Computed values

Compound & System & Functional & Remark & d$_{min}$(Hf–O) [Å] & Distance from Hf to its farthest bonded O neighbor [Å] & Distance from surface Hf to the bonded O atom of the adsorbate [Å] \\
\hline
hydroxylated monoclinic HfO$_{2}$(001) surface (7.6 bridging OH/nm²) & surface Hf atom (bonded to 6 O, and to O of the adsorbate; 1.1 Å below the adsorbate-free surface's top heavy atom) beside the adsorbed product of the step O-H* + Ti(OiPr)4 → O-Ti(OiPr)3* + iPrOH, surface coverage 0.95 nm⁻² & r²SCAN+rVV10 & the product may have lower forms & 2.01 & 2.32 & 2.24 \\